r²SCAN+rVV10 gives a free-standing (101) film of 2 cation layers cut from tetragonal (P42/nmc) ZrO2 (indexed on a 3.6 × 3.6 × 5.2 Å cell, bare) (remark: this method missed its lab check) a (d_1,2 − d_bulk)/d_bulk for cation planes numbered from the surface (mean over both sides of the slab) of -3.6 %.

r²SCAN+rVV10 predicts that a polar o-phase (Pca21) Hf₀.₅Zr₀.₅O₂ (001) film with 6 layers of metal ions and vacuum on both sides (polar axis c, Hf and Zr in alternate planes, in-plane lattice relaxed, with areas as cut, with 1 × (OH⁻ added on the positive face and H⁺ added on the negative face) per 26 Å² cell) (remark: not checked against measurements) has a Δd_1,2/d_bulk (cation layers counted from the positive-polarization face) of -3.9 %, a Δd_2,3/d_bulk (cation layers counted from the positive-polarization face) of -0.2 %, a Δd_3,4/d_bulk (cation layers counted from the positive-polarization face) of -0.3 %, a Δd_4,5/d_bulk (cation layers counted from the positive-polarization face) of 0.7 % and a Δd_5,6/d_bulk (cation layers counted from the positive-polarization face) of -1.2 %.

r²SCAN+rVV10 gives an M-phase (P21/c) HfO₂ (111) film with 5 layers of metal ions and vacuum on both sides (with 4 H2O taken up on each face per 49 Å² cell) (remark: not checked against measurements) a (d_1,2 − d_bulk)/d_bulk for cation planes numbered from the surface (mean over both sides of the slab) of 0.2 % and a (d_2,3 − d_bulk)/d_bulk for cation planes numbered from the surface (mean over both sides of the slab) of 0.2 %.